First-principles data

With PBE0-1/3, we obtain for monoclinic In2Al6As6BiSb in Cm (+4.5% [100]/[010] shear strain) a computed Eg^dir of 1.785 eV.